Simulation summary

ordered Hf0.5Zr0.5O2 in Pc, #7, F substitutional on O paired with a Ti substitutional on Hf (F_{O}–Ti_{Hf}), alloy with ordered site occupancies, energetically preferred defect structure taken separately for each charge by DFT (r2SCAN) (remark: the supercell may bias an open shell's anisotropy; not checked against measurements) => biaxial strain coefficient of the formation energy ((001) plane, tensile strain positive) in charge state -1, Fermi energy at the valence-band maximum -5 meV/%, strain derivative of the defect formation energy under uniaxial tension along [100], charge state -1, Fermi level at the VBM 24 meV/%
β-Si3N4(0001) with NH2 and NH coverages of 6.0 and 6.0 nm⁻², band of the symmetric N-H stretch of weakly hydrogen-bonded NH2 bonded to Hf and Si (2 modes per cell) at the reacting site after the step N-H* + N-Hf(NH2)3* → (N)2Hf(NH2)2* + NH3 (earlier: HfCl4 binds at N-H and loses Cl as HCl, then NH3 replaces the grafted group's Cl with NH2, releasing HCl (three times)), cell covering 1.5 square nanometres by rev-vdW-DF2 (remark: such values missed their lab check in r2SCAN+rVV10; the product may have lower forms) => intensity-weighted band centre (harmonic) 3314 cm-1
isolated Sn adatom at the A step of stepped Pd(111) (square microfacet) by DFT (PBEsol) => step-foot site energy referenced to the terrace -0.920 eV
GaAl7N8 in Cm, vanadium (V, which isn't a vacancy) on Al's site, an ordered alloy, on the 4b site with 4 N neighbours at a mean 1.89 Å by DD-RSH-CAM => shortest V–N separation, defect charge -1 2.07 Å, displacement of V from the lattice site in charge state -1 0.07 Å